Calculated properties

Cu2Au5 in I4/mmm; r2SCAN; mean atomic volume: 16 Å3/atom
BaMg3TiN4 in Cm; r2SCAN; incompressibility: 114 GPa